DFT results

hexagonal TiSi₂C₃ (space group P6₃mc) by DFT (r2SCAN) (remark: doubtful) => hole mass (harmonic mean over directions) 0.825 m_e